V_S + H near the interface of amorphous Al₂O₃ on single-layer MoS₂, distance to interface 1 = 1.5 Å, in 1L-MoS₂ by r2SCAN+rVV10 (remark: one site in one model; a broken-symmetry spin state; not checked against measurements) → binding energy (positive if bound) relative to interstitial H 1.0 Å into the amorphous Al2O3 (Fermi level at the CBM of monolayer MoS2) 0.44 eV